Computed values

crystal & symmetry & functional & remark & result \\
\hline
monoclinic CsRbCaThSe4 & P2/m & r2SCAN & doubtful & reciprocal of the direction-averaged inverse hole effective mass 0.771 m_0 \\
monoclinic Lu2C3N6 & C2/m & HLE17 & doubtful & reciprocal of the direction-averaged inverse hole effective mass 1.858 m_0 \\
triclinic CuAgGa2S2Se2 & P1 & mBJ & - & reciprocal of the direction-averaged inverse hole effective mass 0.682 m_0 \\
monoclinic ordered Cs0.4Rb0.6H & C2/m & r2SCAN+D4 & doubtful & reciprocal of the direction-averaged inverse hole effective mass 1.196 m_0 \\
triclinic Na3LiH4Te4 & P1 & LDA & doubtful & reciprocal of the direction-averaged inverse hole effective mass 0.838 m_0 \\
rhombohedral ordered ZnSe0.4Te0.6 & R3m & LDA & - & reciprocal of the direction-averaged inverse hole effective mass 0.216 m_0 \\
InGaAlAs3 & Cm & AM05 & - & reciprocal of the direction-averaged inverse hole effective mass 0.098 m_0 \\
cubic Ca3MgSe4 & Pm-3m & LDA & - & reciprocal of the direction-averaged inverse hole effective mass 0.309 m_0; Γ-point frequency of the computational cell's topmost phonon branch 228.3 cm-1 \\
tetragonal CaAg2SnSe4 & I-4 & LDA & doubtful & reciprocal of the direction-averaged inverse hole effective mass 0.282 m_0 \\
BeCdSi2As4 & I-4 & WC & - & reciprocal of the direction-averaged inverse hole effective mass 0.190 m_0 \\
monoclinic La4SeS3At4 & Cm & HSE06+D3(BJ) & - & reciprocal of the direction-averaged inverse hole effective mass 0.535 m_0; arithmetic mean of the Voigt and Reuss shear moduli 12.82 GPa; Young's modulus E in the Hill approximation 33.76 GPa; Γ-point frequency of the computational cell's topmost phonon branch 282.6 cm-1; formation energy referenced to the R-3m phases of LaSAt and LaSeAt 5.379 meV/atom; ν_VRH 0.316 \\
tetragonal K2LiScBr6 & I4/m & r2SCAN+D3(BJ)-ATM & doubtful & reciprocal of the direction-averaged inverse hole effective mass 1.688 m_0 \\
K2CdGeSe4 & I-42m & PBEsol & - & reciprocal of the direction-averaged inverse hole effective mass 0.879 m_0; arithmetic mean of the Voigt and Reuss shear moduli 12.24 GPa; Young's modulus E in the Hill approximation 31.30 GPa; C11 40.09 GPa; C12 13.13 GPa \\
trigonal KRhS2 & P-3m1 & r2SCAN+D3(BJ)-ATM & - & reciprocal of the direction-averaged inverse hole effective mass 1.321 m_0 \\
tetragonal Li2MgTiSe4 & I-4 & PBEsol & - & reciprocal of the direction-averaged inverse hole effective mass 1.168 m_0; arithmetic mean of the Voigt and Reuss shear moduli 9.70 GPa; Young's modulus E in the Hill approximation 26.48 GPa; C11 43.11 GPa; C12 25.71 GPa \\
tetragonal Ca4ClF3At4 & I-42m & r2SCAN+D3(BJ)-ATM & doubtful & reciprocal of the direction-averaged inverse hole effective mass 0.768 m_0 \\
NaCaP & P4/nmm & r2SCAN & - & reciprocal of the direction-averaged inverse hole effective mass 3.300 m_0 \\
tetragonal LiZn2AlO4 & I-42m & PBEsol & - & reciprocal of the direction-averaged inverse hole effective mass 0.967 m_0; arithmetic mean of the Voigt and Reuss shear moduli 47.02 GPa; Young's modulus E in the Hill approximation 124.9 GPa; C11 151.4 GPa; C12 96.86 GPa \\
triclinic SnGe7Si4 & P1 & r2SCAN & - & reciprocal of the direction-averaged inverse hole effective mass 0.115 m_0; Γ-point frequency of the computational cell's topmost phonon branch 465.5 cm-1; formation energy referenced to the Imma phases of Ge2Si and Sn2Si 12.34 meV/atom \\
monoclinic Al3BN2P2 & Cm & optB88-vdW & - & reciprocal of the direction-averaged inverse hole effective mass 0.408 m_0 \\
cubic CsPN2 & Fd-3m & N12-SX & doubtful & reciprocal of the direction-averaged inverse hole effective mass 0.694 m_0 \\
tetragonal Li2TlBiO4 & I-42m & LDA & - & reciprocal of the direction-averaged inverse hole effective mass 0.883 m_0 \\
Li3Nb2VCo3Al3 & Imm2 & r2SCAN & doubtful & reciprocal of the direction-averaged inverse hole effective mass 0.405 m_0 \\
rhombohedral Ag2ScInBr6 & R3 & optPBE-vdW & - & reciprocal of the direction-averaged inverse hole effective mass 1.293 m_0 \\